| Compound | Space group | Case | Method | Result |
|---|---|---|---|---|
| TiMnAl | Imma | (121) surface | r2SCAN | work function Φ 4.22 eV |
| Mn2Ti2F15 | P21 | (201) surface | r²SCAN+U+rVV10 | surface energy per unit area 0.25 J m-2 |